Al–Hf pair (neutral atoms, isolated), lowest electronic state found, unrestricted calculation by scalar-relativistic r²SCAN → expectation value of S² (1.2 Å apart) 0.79, expectation value of S² (1.3 Å apart) 0.79, expectation value of S² (1.4 Å apart) 0.79, expectation value of S² (1.5 Å apart) 0.79, expectation value of S² (1.6 Å apart) 0.79, expectation value of S² (1.8 Å apart) 0.81
B–Pb pair (neutral atoms, isolated), lowest electronic state found, unrestricted calculation by scalar-relativistic r²SCAN → expectation value of S² (0.2 Å apart) 0.75, expectation value of S² (0.25 Å apart) 0.75, expectation value of S² (0.3 Å apart) 0.76, expectation value of S² (0.35 Å apart) 0.76, expectation value of S² (0.4 Å apart) 0.75, expectation value of S² (0.45 Å apart) 0.75
P–I pair (neutral atoms, isolated), lowest electronic state found, unrestricted calculation by scalar-relativistic r²SCAN → expectation value of S² (2 Å apart) 2.01, expectation value of S² (2.2 Å apart) 2.01
an isolated pair of neutral Mn and Br atoms, lowest electronic state found, spin-unrestricted by scalar-relativistic r²SCAN → expectation value of S² (0.25 Å apart) 2.01, expectation value of S² (0.3 Å apart) 2.01, expectation value of S² (0.35 Å apart) 2.00, expectation value of S² (0.4 Å apart) 2.01, expectation value of S² (0.45 Å apart) 2.01, expectation value of S² (0.5 Å apart) 2.04
La–W pair (neutral atoms, isolated), lowest electronic state found, unrestricted calculation by scalar-relativistic r²SCAN → expectation value of S² (0.4 Å apart) 0.76, expectation value of S² (0.45 Å apart) 0.76, expectation value of S² (0.5 Å apart) 0.76, expectation value of S² (0.6 Å apart) 0.76, expectation value of S² (0.7 Å apart) 8.77, expectation value of S² (0.8 Å apart) 0.76
N–Tc pair (neutral atoms, isolated), lowest electronic state found, unrestricted calculation by scalar-relativistic r²SCAN → expectation value of S² (0.15 Å apart) 2.00, expectation value of S² (0.2 Å apart) 0.00, expectation value of S² (0.25 Å apart) 0.00, expectation value of S² (0.3 Å apart) 0.00, expectation value of S² (0.35 Å apart) 0.00, expectation value of S² (0.4 Å apart) 0.00
Cu–Pt pair (neutral atoms, isolated), lowest electronic state found, unrestricted calculation by scalar-relativistic r²SCAN → expectation value of S² (1.4 Å apart) 0.75, expectation value of S² (1.5 Å apart) 0.75, expectation value of S² (1.6 Å apart) 0.75, expectation value of S² (1.8 Å apart) 0.76, expectation value of S² (2 Å apart) 0.76, expectation value of S² (2.2 Å apart) 0.76
N–Mo pair (neutral atoms, isolated), lowest electronic state found, unrestricted calculation by scalar-relativistic r²SCAN → expectation value of S² (0.15 Å apart) 0.75, expectation value of S² (0.2 Å apart) 0.75, expectation value of S² (0.25 Å apart) 0.75, expectation value of S² (0.3 Å apart) 0.75, expectation value of S² (0.35 Å apart) 0.75, expectation value of S² (0.4 Å apart) 0.75
Cu–In pair (neutral atoms, isolated), lowest electronic state found, unrestricted calculation by scalar-relativistic r²SCAN → expectation value of S² (1.3 Å apart) 2.01, expectation value of S² (1.4 Å apart) 2.01, expectation value of S² (1.5 Å apart) 2.01, expectation value of S² (1.6 Å apart) 0.00, expectation value of S² (1.8 Å apart) 0.00, expectation value of S² (2 Å apart) 0.00
Be–Bi pair (neutral atoms, isolated), lowest electronic state found, unrestricted calculation by scalar-relativistic r²SCAN → expectation value of S² (1.6 Å apart) 0.76, expectation value of S² (1.8 Å apart) 0.76, expectation value of S² (2 Å apart) 0.77, expectation value of S² (2.2 Å apart) 3.76
an isolated pair of neutral H and Au atoms, lowest electronic state found, spin-unrestricted by scalar-relativistic r²SCAN → expectation value of S² (1.3 Å apart) 0.00
an isolated pair of neutral Ar and Cs atoms, lowest electronic state found, spin-unrestricted by scalar-relativistic r²SCAN → expectation value of S² (2 Å apart) 0.75, expectation value of S² (2.2 Å apart) 0.75, expectation value of S² (2.4 Å apart) 0.75, expectation value of S² (2.6 Å apart) 0.75, expectation value of S² (2.8 Å apart) 0.75, expectation value of S² (3 Å apart) 0.75
P–Ta pair (neutral atoms, isolated), lowest electronic state found, unrestricted calculation by scalar-relativistic r²SCAN → expectation value of S² (0.25 Å apart) 0.00, expectation value of S² (0.3 Å apart) 0.00, expectation value of S² (0.35 Å apart) 0.00, expectation value of S² (0.4 Å apart) 0.00, expectation value of S² (0.45 Å apart) 2.00, expectation value of S² (0.5 Å apart) 0.00
Y–Zr pair (neutral atoms, isolated), lowest electronic state found, unrestricted calculation by scalar-relativistic r²SCAN → expectation value of S² (2.2 Å apart) 0.76, expectation value of S² (2.4 Å apart) 9.15
O–Cd pair (neutral atoms, isolated), lowest electronic state found, unrestricted calculation by scalar-relativistic r²SCAN → expectation value of S² (0.2 Å apart) 0.00, expectation value of S² (0.25 Å apart) 0.00, expectation value of S² (0.3 Å apart) 0.00, expectation value of S² (0.35 Å apart) 0.00, expectation value of S² (0.4 Å apart) 0.00, expectation value of S² (0.45 Å apart) 0.00
Nb–Ir pair (neutral atoms, isolated), lowest electronic state found, unrestricted calculation by scalar-relativistic r²SCAN → expectation value of S² (1.4 Å apart) 2.01, expectation value of S² (1.5 Å apart) 2.01, expectation value of S² (1.6 Å apart) 2.01, expectation value of S² (1.8 Å apart) 2.01, expectation value of S² (2 Å apart) 2.03
an isolated pair of neutral P and Mo atoms, lowest electronic state found, spin-unrestricted by scalar-relativistic r²SCAN → expectation value of S² (0.2 Å apart) 3.75, expectation value of S² (0.25 Å apart) 3.75, expectation value of S² (0.3 Å apart) 3.75, expectation value of S² (0.35 Å apart) 3.75, expectation value of S² (0.4 Å apart) 0.75, expectation value of S² (0.45 Å apart) 0.75
an isolated pair of neutral Zn and Os atoms, lowest electronic state found, spin-unrestricted by scalar-relativistic r²SCAN → expectation value of S² (0.35 Å apart) 0.00, expectation value of S² (0.4 Å apart) 0.00, expectation value of S² (0.45 Å apart) 0.00, expectation value of S² (0.5 Å apart) 0.00, expectation value of S² (0.6 Å apart) 0.00, expectation value of S² (0.7 Å apart) 0.00
Be–Sn pair (neutral atoms, isolated), lowest electronic state found, unrestricted calculation by scalar-relativistic r²SCAN → expectation value of S² (0.125 Å apart) 0.00, expectation value of S² (0.15 Å apart) 0.00, expectation value of S² (0.2 Å apart) 0.00, expectation value of S² (0.25 Å apart) 0.00, expectation value of S² (0.3 Å apart) 0.00, expectation value of S² (0.35 Å apart) 0.00
Mg–Si pair (neutral atoms, isolated), lowest electronic state found, unrestricted calculation by scalar-relativistic r²SCAN → expectation value of S² (0.1 Å apart) 2.00, expectation value of S² (0.125 Å apart) 2.00, expectation value of S² (0.15 Å apart) 2.00, expectation value of S² (0.2 Å apart) 0.00, expectation value of S² (0.25 Å apart) 0.00, expectation value of S² (0.3 Å apart) 0.00
an isolated pair of neutral Ga and Ge atoms, lowest electronic state found, spin-unrestricted by scalar-relativistic r²SCAN → expectation value of S² (0.6 Å apart) 0.75, expectation value of S² (0.7 Å apart) 0.75, expectation value of S² (0.8 Å apart) 0.76, expectation value of S² (0.9 Å apart) 0.76, expectation value of S² (1 Å apart) 0.76, expectation value of S² (1.1 Å apart) 0.76
an isolated pair of neutral Ti atoms, lowest electronic state found, spin-unrestricted by scalar-relativistic r²SCAN → expectation value of S² (0.5 Å apart) 0.00, expectation value of S² (0.6 Å apart) 0.00, expectation value of S² (0.7 Å apart) 0.00, expectation value of S² (0.8 Å apart) 0.00, expectation value of S² (0.9 Å apart) 2.01, expectation value of S² (1 Å apart) 1.00
Si–Y pair (neutral atoms, isolated), lowest electronic state found, unrestricted calculation by scalar-relativistic r²SCAN → expectation value of S² (1.1 Å apart) 0.76, expectation value of S² (1.2 Å apart) 0.76, expectation value of S² (1.3 Å apart) 0.76, expectation value of S² (1.4 Å apart) 0.76, expectation value of S² (1.5 Å apart) 0.75, expectation value of S² (1.6 Å apart) 0.76
an isolated pair of neutral Ar and Au atoms, lowest electronic state found, spin-unrestricted by scalar-relativistic r²SCAN → expectation value of S² (2.2 Å apart) 0.75, expectation value of S² (2.4 Å apart) 0.75, expectation value of S² (2.6 Å apart) 0.75, expectation value of S² (2.8 Å apart) 0.75, expectation value of S² (3 Å apart) 0.75